- h-BN in P63/mmc, sheet, 5 layers: HSE06 VBM depth below vacuum 6.59 eV